1. Zr₂Ta₂MoC₅ (C2/m, no. 12): HSEsol+SOC density of electronic states g(E) within roughly 0.4 eV on either side of the Fermi level 0.222 states/eV per atom
2. RhCo₃Al₄ (P4/mmm, no. 123), Ru atom occupying a Rh lattice site, substituted fraction x = 1/4: LAK density of electronic states g(E) within roughly 0.4 eV on either side of the Fermi level 0.336 states/eV per atom
3. Ti₂Sn (P6₃/mmc, no. 194), Hf atom occupying a Ti lattice site (14-fold site), substituted fraction x = 1/24: PBEsol density of electronic states g(E) within roughly 0.4 eV on either side of the Fermi level 0.892 states/eV per atom
4. WTiMo₂Se₇S (P1, no. 1), dopants close together: TM density of electronic states g(E) within roughly 0.4 eV on either side of the Fermi level 0.366 states/eV per atom
5. BaAgBi (P6̄m2, no. 187), As atom occupying a Bi lattice site, x_As = 25%: optPBE-vdW density of electronic states g(E) within roughly 0.4 eV on either side of the Fermi level 0.188 states/eV per atom
6. Y₂RuCoSi₂ (P4̄m2, no. 115): OFR2 density of electronic states g(E) within roughly 0.4 eV on either side of the Fermi level 0.576 states/eV per atom
7. La₄Ir₃RhAu₂ (Cm, no. 8): r²SCAN-L density of electronic states g(E) within roughly 0.4 eV on either side of the Fermi level 0.611 states/eV per atom, energy relative to the composition-weighted average of La₂Rh₂Au and La₂Ir₂Au in their Cmmm forms -1.477 meV/atom
8. V₂Ir₃Zn (P4/mmm, no. 123), Au atom occupying a Zn lattice site, substituted fraction x = 1/4: rev-vdW-DF2 density of electronic states g(E) within roughly 0.4 eV on either side of the Fermi level 0.904 states/eV per atom